DFT results

With r2SCAN, we obtain for rhombohedral LiTa<sub>3</sub>Os<sub>4</sub>(01-18) (space group R-3m) a work function Φ of 4.78 eV.

With r2SCAN, we obtain for tetragonal Nb<sub>2</sub>MoGe<sub>2</sub>(111) (space group P4/mbm) a work function Φ of 4.51 eV.

Calculations on the (110) surface of WOsSi (space group F-43m) with r2SCAN yield a work function Φ of 4.71 eV.

Calculations on rhombohedral Mg<sub>2</sub>Ni<sub>3</sub>Pt(11-26) (space group R-3m) with r2SCAN yield a work function Φ of 4.16 eV.

With r2SCAN, we obtain for orthorhombic Y<sub>2</sub>AcSe<sub>4</sub>(023) (space group Cmcm) a work function Φ of 3.47 eV.

Calculations on the (111) surface of LaNiSi2 (space group Cmcm) (no spin) with r2SCAN yield a work function Φ of 3.76 eV.

With r2SCAN, we obtain for the (311) surface of Os2TaIn (space group Fm-3m) a work function Φ of 4.37 eV.

With r2SCAN, we obtain for trigonal Co<sub>2</sub>ZnSb(0001) (space group P-3m1) a work function Φ of 4.57 eV.

Calculations on orthorhombic Y<sub>2</sub>Hf<sub>4</sub>Ga<sub>3</sub>N<sub>3</sub>(110) (space group Cmcm) with r2SCAN yield a work function Φ of 3.21 eV.

Calculations on orthorhombic BaSc<sub>3</sub>O<sub>5</sub>(110) (space group Cmcm) with r2SCAN yield a work function Φ of 2.49 eV.

Calculations on hexagonal BaHf<sub>12</sub>P<sub>15</sub>(0001) (space group P-62m) with r2SCAN yield a work function Φ of 2.43 eV.

Calculations on hexagonal Sc<sub>2</sub>GaTe(0001) (space group P6<sub>3</sub>/mmc) with r2SCAN yield a work function Φ of 4.80 eV.

Calculations on hexagonal CeB<sub>2</sub>(10-11) (space group P6/mmm) with r2SCAN yield a work function Φ of 2.67 eV.

Calculations on the (11-22) surface of Sc2Co3Al (space group P63/mmc) with r2SCAN yield a work function Φ of 3.81 eV.

Calculations on tetragonal Pt<sub>2</sub>ZnAl(102) (space group P4/mmm) with r2SCAN+rVV10 yield a work function Φ of 5.01 eV.

Calculations on the (310) surface of IrCd4 (space group Im-3m) with r2SCAN yield a work function Φ of 3.83 eV.

With r2SCAN, we obtain for trigonal Ce<sub>4</sub>Os<sub>7</sub>(0001) (space group P-3m1) a work function Φ of 1.65 eV.

Calculations on the (101) surface of TiW2Au (space group P42/mmc) with r2SCAN yield a work function Φ of 4.23 eV.

With r2SCAN+rVV10, we obtain for monoclinic ZnNb<sub>5</sub>S<sub>12</sub>(001) (space group P2/c) a work function Φ of 6.17 eV.

Calculations on tetragonal TiWFe<sub>2</sub>Os<sub>2</sub>Al<sub>2</sub>(101) (space group I-42d) (treated as non-magnetic) with r2SCAN yield a work function Φ of 4.14 eV.

Calculations on hexagonal Zr<sub>2</sub>MoC<sub>3</sub>(10-10) (space group P6<sub>3</sub>/mmc) with r2SCAN yield a work function Φ of 3.53 eV.

With r2SCAN, we obtain for the (10-10) surface of Ba4RhPd3 (space group P-3m1) a work function Φ of 1.72 eV.

Calculations on cubic Pt<sub>3</sub>Ga<sub>3</sub>Ge<sub>4</sub>(211) (space group Im-3m) with r2SCAN yield a work function Φ of 4.41 eV.

With PBEsol, we obtain for tetragonal Pt<sub>2</sub>GaO<sub>6</sub>(110) (space group P4<sub>2</sub>/mnm) a work function Φ of 6.84 eV.

Calculations on the (100) surface of Fe3Cd2B (space group P4132) with r2SCAN yield a work function Φ of 3.96 eV.

With r2SCAN, we obtain for the (150) surface of orthorhombic AuTi$_{2}$N (space group Cmcm) a work function Φ of 3.87 eV.

With r2SCAN, we obtain for orthorhombic Zr<sub>6</sub>Zn<sub>7</sub>Al<sub>13</sub>(010) (space group Cmmm) a work function Φ of 4.52 eV.

With r2SCAN+rVV10, we obtain for the (110) surface of MgPt3 (space group Pm-3m) a work function Φ of 4.79 eV.

With r2SCAN, we obtain for the (010) surface of Y6RhSe5 (space group C2/m) a work function Φ of 2.77 eV.

Calculations on tetragonal NbO<sub>2</sub>(110) (space group I4<sub>1</sub>/a) with r2SCAN yield a work function Φ of 3.87 eV.

Calculations on tetragonal SnGe<sub>4</sub>(132) (space group I4<sub>1</sub>/a) with r2SCAN+rVV10 yield a work function Φ of 4.41 eV.

With r2SCAN, we obtain for monoclinic SnTaO<sub>3</sub>(001) (space group C2) a work function Φ of 3.66 eV.